optB88-vdW//rev-vdW-DF2 predicts that adsorbed CH₂CCCHCHCH on Al/Ir-terminated IrAl(110) (remark: the same calculation in rev-vdW-DF2 missed its lab check) has a formation energy w.r.t. CH₄(g) + H₂(g) of 6.65 eV.
RPBE//rev-vdW-DF2 predicts that CNH₂ on the Si-terminated (021) facet of TiSi₂ in the C49 structure (axis convention a < c < b) (remark: the same calculation in rev-vdW-DF2 missed its lab check) has a formation energy (gas-phase references: CH₄, NH₃, H₂) of 2.18 eV.
HSE06 (relaxed in HSE06) gives F occupying the oxygen site in amorphous 1:1:2 In-Ga-Zn oxide (site: O, original coordination: 2 Ga (1.86, 1.88 Å) + 1 Zn (1.99 Å), Fermi level: CBM, reference states: ½F₂ and ½O₂) (remark: a learned potential made the glass; not checked against measurements; one site in one model; the ion has left its site, so it's more like an interstitial near a neutral vacancy; includes a lasting rearrangement of the glass) an E_f (q = -1) of 0.42 eV.
HSE06 (relaxed in HSE06) gives interstitial F in amorphous In-Zn-O with an In/Zn atomic ratio of 1/2 (at a site where it rests at charge -1 as a fluoride ion, with F bonded to Zn at 2.08 Å, Zn at 2.26 Å, Zn at 2.29 Å, Zn at 2.31 Å, Fermi level at the conduction band minimum, against ½F2) (remark: a learned potential made the glass; not checked against measurements; one site in one model) an E_f (q = -1) of -2.71 eV.
r2SCAN meta-GGA predicts that O interstitial in 1:2:1 (In:Ga:Zn) amorphous In-Ga-Zn oxide (at a site where it rests at charge 0 as a peroxide ion, with O bonded to Zn at 2.04 Å, Zn at 2.04 Å, Zn at 2.05 Å, and O bonded to Ga at 2.01 Å, In at 2.20 Å, Fermi level at the conduction band minimum, against ½O2) (remark: a learned potential made the glass; not checked against measurements, and a related check on crystals missed; a single hole may be bound too weakly; one site in one model) has an E_f (q = -1) of -0.07 eV.
r2SCAN+rVV10//rev-vdW-DF2 predicts that cyclo[CH(SiH)CHCHCHCH] adsorbed on Si-terminated ZrSi2(021) (axes c < a < b) (remark: the same calculation in rev-vdW-DF2 missed its lab check) has a formation energy (gas-phase references: SiH₄, CH₄, H₂) of 5.32 eV.
r2SCAN+rVV10//rev-vdW-DF2 gives CH₂/Ru(0001) (remark: the same calculation in rev-vdW-DF2 missed its lab check) a formation energy w.r.t. CH₄(g) + H₂(g) of 0.37 eV.
HSE06 (relaxed in HSE06) predicts that an O vacancy occupied by a single H atom in amorphous In-Ga-Zn-O (In:Ga:Zn = 1:4:1) (averaged across sites, E_F at the CBM, relative to half the O₂ and half the H₂ energies) (remark: a learned potential made the glass; not checked against measurements; some of its traps are shallow in r2SCAN, and may ionise in a larger cell) has an E_f (q = -1) of 4.59 eV.
r2SCAN+rVV10//rev-vdW-DF2 predicts that OCHC(O)O adsorbed on Cu(111) (remark: the same calculation in rev-vdW-DF2 missed its lab check) has a formation energy (gas-phase references: H₂O, CH₄, H₂) of 4.22 eV.
HISS predicts that interstitial H near the interface of nitrided SiO2 on 4H-SiC(11-20) (6.8 Å into the 4H-SiC from interface 2, bonded to 1 C at charge +1, bonded to 4 Si at charge -1, Fermi level at the VBM of 4H-SiC, against H2 molecules) (remark: one site in one model; not checked against measurements) has an E_f (q = +1) of 0.39 eV, an E_f (q = 0) of 3.16 eV and an E_f (q = -1) of 4.68 eV.
HSE06 hybrid DFT predicts that H_i near the interfaces of the ZrO₂/SiO₂/Si(001) stack (6.5 Å into the Si from interface 1, the upper (001) face of Si against SiO2, bonded to 2 Si at charge +1, bonded to 1 Si at charge -1, Fermi level at the VBM of Si, against H2 molecules) (remark: one site in one model; not checked against measurements) has an E_f (q = 0) of 1.73 eV and an E_f (q = -1) of 2.41 eV.
HSE06 hybrid DFT gives F occupying the oxygen site in amorphous 1:1:4 In-Ga-Zn oxide (O site with initial bond lengths O–Zn 1.91, 1.95, 1.96 Å and O–In 2.18 Å, Fermi level at the CBM, chemical potentials from ½F₂ and ½O₂) (remark: a learned potential made the glass; not checked against measurements; one site in one model) an E_f (q = +1) of -0.94 eV.